We ran r2SCAN on RbNaNb2O6 (P4mm) and found that its theoretical density is 4.52 g/cc, its decomposition energy (negative if stable) is 29 meV/atom and its cohesive energy per atom is 5.88 eV/atom.